Calculated properties

r2SCAN with spin–orbit coupling run on tetragonal Ag2WSe4 (I-42m) finished: r2SCAN-calculated gap including spin-orbit effects = 1.13 eV
r2SCAN+rVV10 run on monoclinic RbPdNpSe3 (P2_1/m) finished: mean atomic volume = 29.0 A^3/atom
r²SCAN run on orthorhombic Mo2CoRh (Pmmm) finished: ⟨q_Bader⟩(Mo) = 0.53 e, ⟨q_Bader⟩(Co) = -0.26 e, ⟨q_Bader⟩(Rh) = -0.80 e
r2SCAN+U run on trigonal RbNaPuBr6 (P-31c) finished: mean atomic volume = 39.6 A^3/atom
r²SCAN run on orthorhombic CaAgIn2 (Cmcm) finished: G-modulus = 31.8 GPa, Young's modulus = 80.0 GPa, Poisson ratio (ν) = 0.26, mass per unit volume = 6.51 g/cm³, K = 55.3 GPa, A_U = 0.45
r²SCAN run on orthorhombic La2Mg4RhPd (Amm2) finished: imaginary dielectric function ε_2 (interband only) at 0.5 eV = 59, imaginary dielectric function ε_2 (interband only) at 0.75 eV = 41, imaginary dielectric function ε_2 (interband only) at 1 eV = 30, imaginary dielectric function ε_2 (interband only) at 1.25 eV = 24, imaginary dielectric function ε_2 (interband only) at 1.5 eV = 22, imaginary dielectric function ε_2 (interband only) at 2 eV = 20
r2SCAN+rVV10 run on hexagonal ordered CaTe0.5S0.5 (P6_3/mmc) finished: ⟨q_Bader⟩(Ca) = 1.49 e, ⟨q_Bader⟩(Te) = -1.43 e, ⟨q_Bader⟩(S) = -1.55 e
r2SCAN shifted to the HSE06 gap run on tetragonal CsCeF6 (P4_2/m) finished: refractive index perpendicular to the c axis at 589 nm = 1.62, index of refraction for c-polarized light (589 nm) = 1.50
r2SCAN+rVV10 run on tetragonal Na2Tl3I3Br2 (I4/mmm) finished: energy above the ground-state hull = 104 meV per atom, cohesion energy = 2.72 eV/atom, mass per unit volume = 5.07 g/cm³, E_form (SOC) = -0.997 eV/atom
r²SCAN run on cubic BaNbO3 finished: DOS at E_F = 0.25 per eV per atom
r2SCAN+rVV10 shifted to the HSE06 gap run on C14H20Br3IN2 (C2/c) finished: refractive index n_b at 589 nm = 1.69, refractive index (589 nm, 26° from c) = 1.69, principal refractive index at 589 nm (44° from a) = 2.18
r2SCAN+rVV10 run on tetragonal La4BiTe3 (I4/mmm) finished: real relative permittivity (n² − k²) at 633 nm = 4.1, imaginary part of the dielectric function at 633 nm = 5.1